Calculated properties

r²SCAN run on monoclinic Ti2Te3 (C2/m) finished: DOS at the Fermi level (SOC included) = 0.48 per eV per atom
r²SCAN run on hexagonal Mg3Au (P63/mmc) finished: DOS at the Fermi level (SOC included) = 0.28 per eV per atom
r²SCAN run on monoclinic Cu2Au7Ga2 (C2/m) finished: DOS at the Fermi level (SOC included) = 0.33 per eV per atom
r²SCAN run on tetragonal La2Pd4Zn3Sn (P-4m2) finished: DOS at the Fermi level (SOC included) = 0.57 per eV per atom
r²SCAN run on orthorhombic La4IrPt3 (Pmm2) finished: DOS at the Fermi level (SOC included) = 0.64 per eV per atom, cohesive energy with SOC = 5.77 eV/atom
r²SCAN+rVV10 run on tetragonal CsSnIBr2 (P4/mmm) finished: DOS at the Fermi level (SOC included) = 0.001 per eV per atom
r²SCAN run on tetragonal Ba2MgAu4In3 (P-4m2) finished: DOS at the Fermi level (SOC included) = 0.66 per eV per atom
r²SCAN run on TaNi7 (P-6m2) finished: DOS at the Fermi level (SOC included) = 0.96 per eV per atom, cohesive energy with SOC = 5.03 eV/atom
r²SCAN run on Ba6PtAu2In (R3) finished: DOS at the Fermi level (SOC included) = 0.74 per eV per atom
r²SCAN run on hexagonal Au2Ge3 (P63/mmc) finished: DOS at the Fermi level (SOC included) = 0.37 per eV per atom
r²SCAN run on monoclinic YAu6In2 (C2/m) finished: DOS at the Fermi level (SOC included) = 0.33 per eV per atom
r²SCAN run on rhombohedral Ba2Au2Zn15 (R-3m) finished: DOS at the Fermi level (SOC included) = 0.40 per eV per atom
r²SCAN run on La4Ag3Au2 (P-3m1) finished: DOS at the Fermi level (SOC included) = 0.73 per eV per atom
r²SCAN run on tetragonal Mn3FeIr12 (P4/mmm) finished: DOS at the Fermi level (SOC included) = 0.84 per eV per atom, cohesive energy with SOC = 5.89 eV/atom
r²SCAN run on tetragonal ZrNi2Pt (I-4m2) finished: DOS at the Fermi level (SOC included) = 0.49 per eV per atom, cohesive energy with SOC = 5.59 eV/atom
r²SCAN run on Hf3Ag (Pm-3n) finished: DOS at the Fermi level (SOC included) = 0.96 per eV per atom
r²SCAN run on orthorhombic La5YAu6 (Immm) finished: DOS at the Fermi level (SOC included) = 0.65 per eV per atom
r²SCAN+rVV10 run on rhombohedral BiNi2Te3 (R-3m) finished: DOS at the Fermi level (SOC included) = 0.40 per eV per atom
r²SCAN run on orthorhombic YAu2Al4 (Pnma) finished: DOS at the Fermi level (SOC included) = 0.23 per eV per atom
r²SCAN run on orthorhombic Au2ZnIn (Pmmn) finished: DOS at the Fermi level (SOC included) = 0.32 per eV per atom
r²SCAN run on orthorhombic TlNiPu2S4 (Cmcm) finished: DOS at the Fermi level (SOC included) = 0.53 per eV per atom
r²SCAN+rVV10 run on AgIBr5 (P-1) finished: DOS at the Fermi level (SOC included) = 0.16 per eV per atom
r²SCAN run on tetragonal NbRh4Pt4 (I4/mmm) finished: DOS at the Fermi level (SOC included) = 0.79 per eV per atom, cohesive energy with SOC = 5.70 eV/atom
r²SCAN run on orthorhombic Ir2Te3 (Pbcn) finished: DOS at the Fermi level (SOC included) = 0.10 per eV per atom